Computed values

O1-NiO2 (P-3m1), O migration by the vacancy mechanism, charge: -2, path: the easiest that leads in all three directions | r2SCAN+U+rVV10 on a learned potential's paths | energy barrier for 3D migration 2.60 eV